{"formula": "Ni_Si at the (110) twin boundary of MnP-type NiSi", "case": "on an Si site 1.0 Å from the boundary plane, one antisite atom per 0.68 nm²", "xc": "r²SCAN", "remark": "not checked against measurements", "energy change on moving the solute from a substitutional site in bulk NiSi to the segregation site [eV]": -0.65}